DFT results

Ca2NiN2 (space group I4/mmm), O substituting for N, 1 in 12 by r2SCANh => calculated maximum gap around the Fermi energy 1.495 eV, calculated energy gap between occupied and unoccupied states 1.495 eV, total spin moment per cell 1 μ_B, maximum spin magnetic moment on a single atom 1.239 μ_B
Mn2Pd4SnSb (space group R-3m), Bi substitutional on Sb (Bi_{Sb}), 1 of 4 replaced by PBEsol => substitutional energy 0.6 eV